First-principles data

Task: estimate the PBE result for the (010) face of W$_{2}$MoGeSi$_{5}$ (Fmm2) (20.4 Å film).
Answer: density of states within about 0.2 eV of the Fermi energy 0.327 states/eV per atom

Q: What does revPBE give for CoAgCu$_{3}$ (Imm2)?
A: The density of states within about 0.2 eV of the Fermi energy is 0.840 states/eV per atom, the near-E$_{F}$ spin polarization is -66.80 % and the maximum local spin moment is 1.615 Bohr magnetons.